Calculated properties

CsK3Se2 (P-4m2); TASK; hole effective mass (harmonic mean over directions): 2.632 m_e
Ca2In2I3Cl3 (Cm); r²SCAN (remark: doubtful); hole effective mass (harmonic mean over directions): 0.990 m_e